Task: estimate the LDA result for Fe3Co3Pt2Ni2 in #6.
Answer: D(E) averaged from about 0.4 eV below to about 0.4 eV above EF 1.038 states/eV per atom, spin polarization near EF -42.03 % and highest spin magnetic moment among all atomic sites 2.731 Bohr magnetons